First-principles data

tetragonal MgV2O4 [I41/amd, tetragonal], point defect Ta_V, 1 in 8; DFT-r2SCAN; density of states within about 0.4 eV of the Fermi level: 0.314 states/eV per atom; spin polarisation near the Fermi level: 21.85 %; net spin moment of the cell: 2.538 μB; largest spin moment on one atom: 2.010 μB
hexagonal La2Ni3Ge(11-20) surface [P-6m2, hexagonal], 4.1 Å film; r²SCAN+rVV10; surface energy: 1.5 J/m2
monoclinic K2CdCl4(100) surface [C2/m, monoclinic], 5.7 Å film; DFT-r2SCAN; ionization energy: 6.2 eV
trigonal MgLaAu2Zn2(11-20) surface [P-3m1, trigonal], 8.9 Å film; DFT-PBEsol; surface energy: 1.1 J/m2
monoclinic MgSn3O4 [C2/m, monoclinic], nanosheet, 1 layer; DFT-r2SCAN (remark: doubtful: it includes the strain energy of another functional's geometry); formation energy: -1.7 eV/atom
Ni3Cu [C2/m], neutral Ni vacancy (next to 4 Cu and 8 Ni), 36-atom cell; DFT-PBEsol (remark: doubtful); net spin moment of the cell: 13.3 μB
cubic Cs2TaBr6 [Fm-3m, cubic]; DFT-r2SCAN; density of states within about 0.4 eV of the Fermi level: 0.802 states/eV per atom
LiMgH3 [R-3], (11-20) surface, 5.0 Å film; DFT-HSE06; calculated smallest direct gap: 3.979 eV
monoclinic Au2GaTe3(010) surface [Cc, monoclinic], 6.6 Å film; DFT-PBEsol; work function: 5.1 eV
tetragonal ZnTe(100) surface [P42/mnm, tetragonal], 11.1 Å film; DFT-PBEsol; surface energy: 0.2 J/m2; vs lab value: ZnTe (F-43m): surface energy = 0.56 J/m² ((110) face, fracture energy, fracture experiments)
tetragonal Y2Pd2Au(100) surface [P4/mbm, tetragonal], 7.4 Å film; rMS-RPBEl; work function: 3.0 eV
monoclinic CuSO4 [P21/m, monoclinic], nanosheet, 2 layers; HSE06+D3(BJ) (remark: not the ground state); largest spin moment on one atom: 0.752 μB
orthorhombic MgCd2Zn3Te6 [Pmm2, orthorhombic], neutral point defect V_Zn (site 2 of 3), 24-atom cell; AM05 (remark: doubtful); net spin moment of the cell: 0.230 μB; largest spin moment on one atom: 0.090 μB
tetragonal RhAuIn4(101) surface [P4/mmm, tetragonal], 3.7 Å film; DFT-HSE06; density of states within about 0.2 eV of the Fermi level: 0.525 states/eV per atom
trigonal HgZn2Te3(11-20) surface [P3m1, trigonal], 4.4 Å film; DFT (LDA); ionization energy: 5.6 eV
trigonal CaPt3B [P-31m, trigonal], neutral point defect V_Pt, 30-atom cell; DFT-r2SCAN; mean outward shift of the defect site's first shell of neighbours: -0.006 Å; largest shift of a host atom: 0.080 Å
Mn3Cu4Ge2, slab cut parallel to the (10-10) plane, about 12 Å thick (on the ordered crystal's own axes), with Au for the outermost Cu; DFT-r2SCAN; density of states within about 0.2 eV of the Fermi level: 0.395 states/eV per atom; spin polarisation near the Fermi level: -23.56 %; largest spin moment on one atom: 3.866 μB
monoclinic Ca2FeSbO6 [P21/c, monoclinic], neutral point defect He_i, 40-atom cell; SOGGA (remark: not the ground state); net spin moment of the cell: 20 μB; largest spin moment on one atom: 3.978 μB
Sc8GeAs5 [I-4]; optB88-vdW; density of states within about 0.4 eV of the Fermi level: 0.884 states/eV per atom
tetragonal Pd4NiAl5 [P4/mmm, tetragonal]; BEEF-vdW; calculated band gap: 0.0 eV
monoclinic K4NiPdTe4 [C2/m, monoclinic]; DFT-PBEsol; volume: 31 Å³/atom
tetragonal RhCo4Al5 [P4/mmm, tetragonal], point defect Cu_Rh, 1 in 4; DFT-r2SCAN; density of states within about 0.4 eV of the Fermi level: 0.449 states/eV per atom
monoclinic RhAuGa3(110) surface [C2/m, monoclinic], 4.4 Å film; DFT-PBEsol; work function: 4.6 eV
Cu2ZnZrSe4 [I-42m]; DFT-PBEsol; volume: 23 Å³/atom
monoclinic SrCuInS3 [P21/m, monoclinic]; DFT-r2SCAN; volume: 22 Å³/atom
corundum-type In2O3(11-20) surface, 5.5 Å film; PBEsol+D3 (remark: doubtful: it includes the strain energy of another functional's geometry); surface energy: 1.6 J/m2
GeSi3C [R-3m], (11-20) surface, 7.2 Å film; PET-OMat-S (machine-learned potential); surface energy: 1.0 J/m2
monoclinic HfNi2Te3 [C2/m, monoclinic]; HSE12; density of states within about 0.4 eV of the Fermi level: 0.450 states/eV per atom
rhombohedral Nb3Mo3CoAl [R3, rhombohedral], point defect Pd_Co, 1 in 4; DFT-r2SCAN; lattice constant a: 7.118 Å; lattice constant c: 8.712 Å; mean distance from the doped site to its 12 nearest neighbours: 2.854 Å; change in volume per atom: 0.815 %
tetragonal Sc2FeAl4Si2 [I4/mmm, tetragonal], neutral point defect Ar_i, 36-atom cell, from the pure elements; DFT-HSE06 (remark: doubtful: it includes the strain energy of another functional's geometry); formation energy: 6.7 eV
monoclinic Ta10W(100) surface [C2/m, monoclinic], 11.7 Å film; DFT-HSE06; calculated band gap: 0.0 eV
monoclinic Cd6S5Te(100) surface [C2, monoclinic], 6.3 Å film; DFT-PBEsol; ionization energy: 5.6 eV